DFT results

Crystal; Space group; Method; Result; measured
Sr2AgSb; Fm-3m; r2SCAN+rVV10; "ρ 5.48 g cm⁻³; formation energy with respect to competing phases 85 meV/atom; E_coh 3.26 eV/atom"; -
PuTc2O7; Cmc21; r²SCAN; "ρ 7.23 g cm⁻³; formation energy with respect to competing phases 135 meV/atom; E_coh 5.58 eV/atom; density of states at the Fermi energy 0.32 per eV per atom"; -
rhombohedral Bi2Te3; -; r2SCAN+D4; "ρ 7.50 g cm⁻³; formation energy with respect to competing phases -64 meV/atom"; density = 7.86 g/cm³ (tetradymite structure, from X-ray cell)
KTaO3; Fd-3m; GGA-PBE; "ρ 5.86 g cm⁻³; formation energy with respect to competing phases 23 meV/atom; E_coh 6.31 eV/atom"; KTaO3 (cubic, Pm-3m): density = 7.015 g/cm³ (single crystal)
CoMnS2; I-42d; r2SCAN+rVV10; "ρ 3.86 g cm⁻³; formation energy with respect to competing phases 7 meV/atom; E_coh 4.44 eV/atom"; -
LaSb2; P4/nmm; r²SCAN; "ρ 6.81 g cm⁻³; formation energy with respect to competing phases 146 meV/atom; E_coh 3.90 eV/atom; density of states at the Fermi energy 0.85 per eV per atom"; -
NbMoC2; R-3m; r²SCAN; "ρ 8.19 g cm⁻³; formation energy with respect to competing phases 158 meV/atom; E_coh 7.07 eV/atom; density of states at the Fermi energy 0.47 per eV per atom"; -
TaNSe; P4/nmm; r2SCAN+rVV10; "ρ 9.28 g cm⁻³; E_coh 6.27 eV/atom"; -
SrAg2SiS4; I-42m; r2SCAN+rVV10; "ρ 4.43 g cm⁻³; formation energy with respect to competing phases -12 meV/atom; E_coh 4.20 eV/atom"; density = 4.379 g/cm³ (tetragonal, X-ray density)
LaPtSn; F-43m; r²SCAN; "ρ 9.29 g cm⁻³; E_coh 5.31 eV/atom; density of states at the Fermi energy 1.463 per eV per atom"; -
CaMg2Al2N4; P4/m; GGA-PBE; "ρ 3.02 g cm⁻³; formation energy with respect to competing phases -3 meV/atom; E_coh 4.71 eV/atom"; -
RbVMoBr6; P3m1; r2SCAN+U+rVV10; "ρ 3.94 g cm⁻³; formation energy with respect to competing phases 36 meV/atom"; -
Sr2HgCd; P4/mmm; r²SCAN; "ρ 6.32 g cm⁻³; formation energy with respect to competing phases 0 meV/atom; E_coh 1.74 eV/atom; density of states at the Fermi energy 0.64 per eV per atom"; -
BaCu2ThSe4; P-3m1; r2SCAN+rVV10; "ρ 6.49 g cm⁻³; formation energy with respect to competing phases 186 meV/atom; E_coh 4.74 eV/atom"; -
Ca2ReC2; Pnma; r²SCAN; "ρ 5.34 g cm⁻³; E_coh 5.52 eV/atom; density of states at the Fermi energy 0.22 per eV per atom"; -
BaMo3Te3; P63/m; r2SCAN+rVV10; "ρ 7.39 g cm⁻³; formation energy with respect to competing phases 52 meV/atom; E_coh 4.69 eV/atom"; -